Q: What does DFT-r2SCAN give for the (100) surface of La2MgCo2 in P4/mbm?
A: The surface energy is 0.9 J/m2.

Task: estimate the DFT-HSE06 result for Cd3BeS4 in #121.
Answer: complexity factor of the holes in HSE06 1.1, hole mass in HSE06, in the lightest direction 0.95 mₑ, hole mass in HSE06, in the heaviest direction 0.99 mₑ, least vertical distance from the holes' band to the next, near its edge, in HSE06 0.04 eV, assured complexity factor of the holes in HSE06 1.1 and assured density-of-states mass of the holes in HSE06 1.02 mₑ

Q: What does DFT-r2SCAN give for a Heusler LiNi2Ge(210) slab (spin-unpolarized)?
A: The surface energy is 1.5 J/m2.

Q: What does optB86b-vdW give for SbSiTe3 in #148?
A: The formation energy is -0.1 eV/atom.

Q: What does DFT-r2SCAN give for PrFeCo4 in #187 (remark: 4f moments left out)?
A: The largest atomic moment is 2.91 μB, the magnetisation is 1.20 T, the size of the spin polarisation at Fermi level is 53 % and the lead of parallel spins over the best other order is 72 meV per magnetic atom.

Task: estimate the r2SCAN+rVV10 result for Li2TcF6 in #136 (remark: the magnetic order is undecided).
Answer: largest atomic moment 1.73 μB, magnetisation 0.00 T and lead of parallel spins over the best other order 0.0 meV per magnetic atom

Task: estimate the r2SCAN+rVV10 result for a Sc4TiCo5(111) slab in #123.
Answer: surface energy 2.3 J/m2

Q: What does DFT-r2SCAN give for Cu72Si23Bi in #187?
A: The formation energy is 0.0 eV/atom.